First-principles data

When a C atom (in C4F6; bonded to F and 2 C, and to Si of the surface; one of 2 alike) of reacted hexafluorobutadiene (turned into C4H4F6N2 (with H4N2 from the slab, on Si)) on Si(100)-2×1 surface saturated with H–Si–Si–NH2 dimers, all oriented the same way within a row (coverage 0.85 per nm²) is calculated with r2SCAN on r2SCAN+rVV10 geometries (remark: other products may be lower), the Bader atomic charge q(C) in the electronic ground state is 0.08 e, the net Bader charge of the core-ionized carbon atom, core-hole charge included is -0.52 e, the adsorbate's uptake of Bader electrons in response to core ionisation (overstates the charge transfer) is 0.51 and the range (max − min) of C 1s shifts over like atoms in the initial-state approximation is 0.17 eV.